Calculated properties

3C-carborundum; non-SCC DFTB (tight binding); relative energy vs. the R3m polymorph: -5.72 meV/atom